DFT results

a-InGaZnO (In:Ga:Zn = 2:1:2), 14 Ga atoms, quenched, defect-free, sample ID 3 | r²SCAN with semicore states (remark: such values missed their lab check; a learned potential made the glass) | mean size of the quadrupole coupling C_Q of ⁷¹Ga (over all): 17.3 MHz | mean size of the quadrupole coupling C_Q of ⁷¹Ga (over the 10 bonded to 4 O): 19.2 MHz | mean size of the quadrupole coupling C_Q of ⁷¹Ga (over the 4 bonded to 5 O): 12.7 MHz
non-crystalline In-Zn oxide of metal composition In:Zn = 2:1, In atom (bonded to 5 O; 3.55 Å from the defect) at an O vacancy holding one H (charge +1; as H on metal; the missing O was bonded to 3 In; nearest metals In at 1.8 Å, In at 2.1 Å, In at 3.5 Å, In at 3.6 Å and In at 3.6 Å) | DFT (r2SCAN) (remark: not checked against measurements; a learned potential made the glass; includes a lasting rearrangement of the glass; without the cell's charged background, about 0.2 eV higher per unit of positive charge; with the core hole its sign may differ) | initial-state In 1s binding-energy shift (relative to its element's mean in the defect-free film): 0.32 eV | initial-state In 1s binding-energy shift (relative to the same atom without the defect): 0.02 eV